formula & symmetry & functional & result \\
\hline
sidorenkite (sodium manganese carbonophosphate) & - & r²SCAN + SOC & MAE density 0.013 MJ/m³; magneto-crystalline anisotropy energy E_MCA 0.013 meV per magnetic atom \\
ZnPtTeO6 & P42nm & r²SCAN & Zn-site V_zz 1.46 ×10²¹ V/m²; asymmetry parameter η of the Zn EFG tensor 0.44; Zn quadrupolar coupling constant C_Q (absolute value) 4.30 MHz; highest nuclear quadrupole resonance frequency of zinc 1.25 MHz; Te-site V_zz -2.21 ×10²¹ V/m²; asymmetry parameter η of the Te EFG tensor 0.29 \\
InCr2F6 & C2 & r²SCAN+U shifted to the HSE06 gap & zero-frequency electronic refractive index 1.63; ion-clamped dielectric constant 2.66; index of refraction at 589 nm 1.67; long-wavelength Δn 0.025; optical birefringence at 589 nm 0.042; V_d 20 \\
BaCrF6 & C2/m & r²SCAN+U & electron band mass 21.00 m_0 \\
DGG (Dy3Ga5O12) & Ia-3d & r²SCAN & O-site V_zz 5.92 ×10²¹ V/m²; asymmetry parameter η of the O EFG tensor 0.65; O quadrupolar coupling constant C_Q (absolute value) 3.67 MHz; highest nuclear quadrupole resonance frequency of oxygen 1.03 MHz \\
Sc4C2AsS & P-6m2 & r²SCAN & S-site V_zz 2.16 ×10²¹ V/m²; asymmetry parameter η of the S EFG tensor 0.00; S quadrupolar coupling constant C_Q (absolute value) 3.62 MHz; highest nuclear quadrupole resonance frequency of sulfur 1.81 MHz \\
ZnScAlS4 & Imma & r²SCAN & Zn 3d PDOS per atom integrated over occupied states 10; occupied Zn 3d band center relative to the valence band maximum -6.42 eV; Sc 3d PDOS per atom integrated over occupied states 1.6; Al 3p PDOS per atom integrated over occupied states 1.7; S 3p PDOS per atom integrated over occupied states 4.9; occupied S 3p band center relative to the valence band maximum -2.46 eV \\
Sr2RuIrSi2 & P-4m2 & r²SCAN & mean Bader basin volume V_Bader of Sr 25.6 Å³; mean Bader basin volume V_Bader of Ru 19.9 Å³; mean Bader basin volume V_Bader of Ir 23.9 Å³; mean Bader basin volume V_Bader of Si 26.6 Å³ \\
Y3Ni2Au & P4/mmm & r²SCAN & plasma frequency 5.43 eV; square root of the mean-square Fermi velocity 5.79 ×10⁵ m/s; resistivity–mean free path product (ρλ) 10.1 ×10⁻¹⁶ Ω m²; minimum plasma frequency 4.91 eV; maximum plasma energy ħω_p 5.67 eV; ρλ product along the best axis 9.41 ×10⁻¹⁶ Ω m² \\
Zr2CuAl5 & Pbam & r²SCAN & absorption cross section per particle volume (C_abs/V) for a small sphere immersed in water, 400 to 700 nm 12 μm²/μm³; absorption cross section per particle volume (C_abs/V) for a small sphere immersed in water, 700 to 1350 nm 6.6 μm²/μm³ \\
Nb2Co2GaBi & I-42d & r²SCAN & electron band mass 1.40 m_0 \\
Na3Mn2PuS6 & C2/m & r²SCAN & centroid of the occupied S 3p PDOS (E_F = 0) -2.83 eV \\
BaSr4Ni & C2/c & r²SCAN & C44 9.9 GPa; C55 11.0 GPa; C66 7.5 GPa; C15 -0.3 GPa; C25 2.3 GPa; C35 -2.0 GPa \\
Ba2GaGeAs & Pmmn & r²SCAN+rVV10 & L* (CIELAB colour) 67; a* -1; colour coordinate b* 1; C* 1 \\
Mn13Ge2 & P-1 & r²SCAN & largest sphere-integrated spin magnetic moment 3.78 μ_B \\
Ba4GeAs4 & P42/nmc & r²SCAN+rVV10 & Ba-site V_zz -5.26 ×10²¹ V/m²; asymmetry parameter η of the Ba EFG tensor 0.83; Ba quadrupolar coupling constant C_Q (absolute value) 30.0 MHz; highest nuclear quadrupole resonance frequency of barium 16.6 MHz; Ge-site V_zz 0.178 ×10²¹ V/m²; asymmetry parameter η of the Ge EFG tensor 0.00 \\
YCuBN & P4/nmm & r²SCAN & imaginary part of the interband dielectric function at 0.5 eV 15; imaginary part of the interband dielectric function at 0.75 eV 19; imaginary part of the interband dielectric function at 1 eV 22; imaginary part of the interband dielectric function at 1.25 eV 13; imaginary part of the interband dielectric function at 1.5 eV 8.9; imaginary part of the interband dielectric function at 2 eV 5.0 \\
Ba2CdUS6 & C2/m & r²SCAN+rVV10 & theoretical direct band gap 1.05 eV; bandgap calculated with spin–orbit coupling (SOC) 0.89 eV \\
Ag3SbF8 & C222 & r²SCAN+rVV10 & Bader partial charge averaged over Ag sites 0.75 e; Bader partial charge averaged over Sb sites 3.39 e; Bader partial charge averaged over F sites -0.70 e \\
monazite-type neodymium(III) arsenate & - & r²SCAN & electron band mass 0.49 m_0 \\
WRu2Be & Fm-3m & r²SCAN & real part of the dielectric constant at a wavelength of 633 nm 33; imaginary permittivity ε″ at 633 nm 25 \\
Ba3RhIn2 & C2/c & r²SCAN & Ba-5d N(E_F) per eV per Ba atom 0.56; Rh-4d N(E_F) per eV per Rh atom 0.41; In-5s N(E_F) per eV per In atom 0.013; In-5p N(E_F) per eV per In atom 0.63 \\
C11H22N2S4 & P21 & r²SCAN+rVV10 & electron DOS effective mass 3.4 m_0; electron effective density of states (Nc) at 300 K 1.6e+20 cm⁻³; energy of the next conduction band above the lowest one 0.02 eV; effective mass of a hole (m*_h) 18 m_0; density-of-states mass m_d* for holes 13 m_0; N_v at 300 K 1.1e+21 cm⁻³ \\
Sr3Pt2Sn3 & C2/m & r²SCAN & imaginary part of the interband dielectric function at 0.5 eV 50; imaginary part of the interband dielectric function at 0.75 eV 43; imaginary part of the interband dielectric function at 1 eV 31; imaginary part of the interband dielectric function at 1.25 eV 25; imaginary part of the interband dielectric function at 1.5 eV 20; imaginary part of the interband dielectric function at 2 eV 12 \\
Zr3AuIn2 & P4/mmm & r²SCAN & reflectivity (450 nm) 44 %; reflectivity (550 nm) 45 %; reflectivity (633 nm) 48 %; reflectivity (650 nm) 49 % \\
ZnPt2O6 & P-31m & r²SCAN & unscreened Drude plasma energy 1.59 eV; smallest principal value of unscreened ħω_p 1.36 eV; lowest bulk plasmon energy 1.19 eV; transparency window width above the plasmon energy 0.00 eV; solar-weighted absorptance of an optically thick sample 73 %; visible light transmittance of a 10 nm film 74 % \\
Hf3Pt12Cu & P4/mmm & r²SCAN & Hf 5d PDOS per atom integrated over occupied states 2.9; centroid of the occupied Hf 5d PDOS (E_F = 0) -3.95 eV; Pt 5d PDOS per atom integrated over occupied states 8.9; centroid of the occupied Pt 5d PDOS (E_F = 0) -3.62 eV; Cu 3d PDOS per atom integrated over occupied states 9.8; centroid of the occupied Cu 3d PDOS (E_F = 0) -1.94 eV \\
K2CeCu2Se4 & C2/m & r²SCAN+rVV10 & enthalpy of formation -1.27 eV/atom \\
BaNi2As4 & Immm & r²SCAN & DOS at the Fermi level 0.27 per eV per atom \\
RbNpI2Br6 & P-1 & r²SCAN+rVV10 & formation energy relative to the convex hull 77 meV per atom; cohesive energy of the solid 2.94 eV/atom; mass density 4.70 g/cm³; energy of formation including the spin-orbit interaction -1.192 eV/atom \\
low-temperature tetragonal Pr2NiO4 & - & r²SCAN & average nickel spin moment with its induced spin polarisation included 1.83 μ_B \\
Zr3V4Fe2 & P-1 & r²SCAN & net magnetic moment μ 0.03 Bohr magnetons per atom \\